## gaseous RhO2, name: rhodium dioxide
ωB97M-V//ωB97X-D3(BJ) results
Rh 5s weight in the excess-electron MO of the relaxed anion: 40 %
Rh 4d weight in the excess-electron MO of the relaxed anion: 35 %
O 2p weight in the excess-electron MO of the relaxed anion: 22 %
root-mean-square radius of the excess electron's orbital at the optimized anion geometry: 1.6 Å

## gaseous RhMe, name: methylrhodium
ωB97M-V//ωB97X-D3(BJ) results
Rh 5s weight in the excess-electron MO of the relaxed anion: 69 %
Rh 4d weight in the excess-electron MO of the relaxed anion: 25 %
root-mean-square radius of the excess electron's orbital at the optimized anion geometry: 2.2 Å